Computed values

formula	system	theory	remark	reverse activation energy relative to the separately adsorbed products [eV]
the reaction Si2H6* → SiH3SiH2* + H* on Ru(10-15) precovered with 5.9 Si per nm²	1.35 nm² cell	optB88-vdW//rev-vdW-DF2	the same calculation in rev-vdW-DF2 missed its lab check on clean surfaces' barriers; an adsorbate has partly split	0.97
H₂* + F* → HF* + H* on Ir(211) (14.6 F/nm² precoverage)	A = 1.09 nm²	rev-vdW-DF2	this method missed its lab check on clean surfaces' barriers; an adsorbed state may be short-lived; the layer rearranges into a lower form than its reference; the layer has a lower arrangement that the search missed; the layer rearranges into a higher form than its reference, and a lower one may exist; the top lies below the separated reactants or products	1.56